First-principles data

Task: estimate the DFT-r2SCAN result for La2Y3Ni2 (C2/m).
Answer: mean Bader effective charge Q_B of La 0.52 e, mean Bader effective charge Q_B of Y 1.05 e and mean Bader effective charge Q_B of Ni -2.10 e

Q: What does DFT-r2SCAN give for Ta5Co4P4 (I4/m)?
A: The mean Bader effective charge Q_B of Ta is 1.10 e, the mean Bader effective charge Q_B of Co is -0.08 e and the mean Bader effective charge Q_B of P is -1.30 e.